UBi2 in P4/nmm, no. 129, (100)-oriented surface, 11.0-Å-thick slab by PBEsol+SOC (remark: not the ground state) => density of electronic states g(E) within roughly 0.2 eV on either side of the Fermi level 2.085 states/eV per atom, maximum site-projected spin moment 1.939 μB, maximum absolute site-resolved orbital moment m_orb 3.147 μB
Ca2Ag in I4/mmm, no. 139, (100)-oriented surface, 3.7-Å-thick slab by r²SCAN+SOC (remark: doubtful) => density of electronic states g(E) within roughly 0.2 eV on either side of the Fermi level 0.607 states/eV per atom
Sc4ZrRh5 in P4/mmm, no. 123 by r2SCAN => density of electronic states g(E) within roughly 0.2 eV on either side of the Fermi level 0.488 states/eV per atom
MnMoP2 in P63/mmc, no. 194, (11-20)-oriented surface, 4.8-Å-thick slab by HSE12 => density of electronic states g(E) within roughly 0.2 eV on either side of the Fermi level 0.178 states/eV per atom, degree of spin polarisation around EF 20.95 %, maximum site-projected spin moment 3.639 μB
HfNb2Mo8 in C2/m, (001) surface, 13.7 Å film by r2SCAN => density of electronic states g(E) within roughly 0.2 eV on either side of the Fermi level 0.763 states/eV per atom
IrRhCoCu in P3m1, no. 156, (11-20)-oriented surface, 5.3-Å-thick slab by r2SCAN => density of electronic states g(E) within roughly 0.2 eV on either side of the Fermi level 0.782 states/eV per atom, degree of spin polarisation around EF -58.78 %, maximum site-projected spin moment 2.292 μB
LaIr2In2 in I4/mmm, no. 139 by HSE06 => density of electronic states g(E) within roughly 0.2 eV on either side of the Fermi level 0.560 states/eV per atom
Ba2AgO4 in I4/mmm, no. 139 by LDA => density of electronic states g(E) within roughly 0.2 eV on either side of the Fermi level 0.489 states/eV per atom
BaAgCuSb2 in P4/nmm, no. 129, (100)-oriented surface, 7.1-Å-thick slab by TM => density of electronic states g(E) within roughly 0.2 eV on either side of the Fermi level 0.467 states/eV per atom
HfTaSi, slab model of the (001) surface, roughly 7 angstroms thick, using the ordered phase's crystallographic axes by HSE06 => density of electronic states g(E) within roughly 0.2 eV on either side of the Fermi level 0.489 states/eV per atom
WRh4Pt4 in I4/mmm, no. 139, (001)-oriented surface, 5.8-Å-thick slab by PBEsol => density of electronic states g(E) within roughly 0.2 eV on either side of the Fermi level 1.196 states/eV per atom
Ti3InN in C2/m, (010) surface, 4.1 Å film by r2SCAN => density of electronic states g(E) within roughly 0.2 eV on either side of the Fermi level 0.996 states/eV per atom
Ni2AgSi in P4/mmm, no. 123, (110)-oriented surface, 5.8-Å-thick slab by r2SCAN => density of electronic states g(E) within roughly 0.2 eV on either side of the Fermi level 0.518 states/eV per atom
MnFeGa in I4mm, no. 107, (110)-oriented surface, 3.7-Å-thick slab by PBEsol => density of electronic states g(E) within roughly 0.2 eV on either side of the Fermi level 1.088 states/eV per atom, degree of spin polarisation around EF -45.96 %, maximum site-projected spin moment 3.086 μB
LaPdMnGe2 in I-4m2, no. 119 by LDA+SOC => density of electronic states g(E) within roughly 0.2 eV on either side of the Fermi level 0.663 states/eV per atom, maximum site-projected spin moment 3.082 μB, maximum absolute site-resolved orbital moment m_orb 0.010 μB
Pd4Cu5 in I4/mmm, no. 139 by SOGGA => density of electronic states g(E) within roughly 0.2 eV on either side of the Fermi level 0.564 states/eV per atom
Sc2MoGa5 in I4mm by HSE06 => density of electronic states g(E) within roughly 0.2 eV on either side of the Fermi level 0.349 states/eV per atom
Fe3Ni in R-3m, no. 166, (0001)-oriented surface, 4.8-Å-thick slab by r2SCAN => density of electronic states g(E) within roughly 0.2 eV on either side of the Fermi level 0.775 states/eV per atom, degree of spin polarisation around EF -64.94 %, maximum site-projected spin moment 3.130 μB
BaMgIn3, (100) film, about 7 Å thick by r2SCAN => density of electronic states g(E) within roughly 0.2 eV on either side of the Fermi level 0.762 states/eV per atom
Hf5N4 in I4/m, no. 87, (100)-oriented surface, 10.6-Å-thick slab by HSE06 => density of electronic states g(E) within roughly 0.2 eV on either side of the Fermi level 0.388 states/eV per atom
TaIrSi in Pnma, no. 62, (110)-oriented surface, 9.7-Å-thick slab by LDA => density of electronic states g(E) within roughly 0.2 eV on either side of the Fermi level 0.612 states/eV per atom
Rh2Pd7 in P-31m, no. 162, (10-10)-oriented surface, 16.3-Å-thick slab by PBEsol => density of electronic states g(E) within roughly 0.2 eV on either side of the Fermi level 2.058 states/eV per atom
ScCuIn in P-62m, no. 189, (10-10)-oriented surface, 12.7-Å-thick slab by LDA => density of electronic states g(E) within roughly 0.2 eV on either side of the Fermi level 0.655 states/eV per atom
SrAu5Ga in I-4m2, no. 119, (100)-oriented surface, 3.6-Å-thick slab by HSE06 (remark: doubtful) => density of electronic states g(E) within roughly 0.2 eV on either side of the Fermi level 0.252 states/eV per atom
WRh2Cu, slab model of the (100) surface, film thickness ca. 8 Å, Miller indices {110} in the underlying tetragonal lattice, Ni substitution at the outermost Cu positions by HSE06 => density of electronic states g(E) within roughly 0.2 eV on either side of the Fermi level 0.726 states/eV per atom
Ru2IrSi3 in P4/mmm, no. 123 by r2SCAN => density of electronic states g(E) within roughly 0.2 eV on either side of the Fermi level 0.478 states/eV per atom
Rh2CoAl in Fm-3m, (110) surface, 8.3 Å film by rMS-RPBEl => density of electronic states g(E) within roughly 0.2 eV on either side of the Fermi level 0.598 states/eV per atom, maximum site-projected spin moment 2.173 μB
MnIr2Al4 in R-3m, no. 166 by r2SCAN => density of electronic states g(E) within roughly 0.2 eV on either side of the Fermi level 0.262 states/eV per atom, degree of spin polarisation around EF -27.93 %, maximum site-projected spin moment 3.612 μB
TiNb2Ga2 in P4/mbm, no. 127 by r²SCAN+SOC => density of electronic states g(E) within roughly 0.2 eV on either side of the Fermi level 0.750 states/eV per atom
Co2AuCu3Sn6 in P312, no. 149, (11-20)-oriented surface, 3.5-Å-thick slab by LDA => density of electronic states g(E) within roughly 0.2 eV on either side of the Fermi level 0.828 states/eV per atom
TiTa2Mo6 in P-31m, (10-10) surface, 13.3 Å film by HSE06 => density of electronic states g(E) within roughly 0.2 eV on either side of the Fermi level 0.602 states/eV per atom
Hf5MnFe4 in P4/mmm, no. 123 by r2SCAN => density of electronic states g(E) within roughly 0.2 eV on either side of the Fermi level 0.318 states/eV per atom